Compound; Symmetry; Method; Least direct gap within one spin by G0W0 from r2SCAN [eV]; Splitting of the conduction edge between the spins by G0W0 from r2SCAN [eV]; Band gap by G0W0 from r2SCAN [eV]; Splitting of the valence edge between the spins by G0W0 from r2SCAN [eV]
SrBiCdFeO6; Pc; G0W0 from r2SCAN; 1.08; 0.00; 1.08; 0.00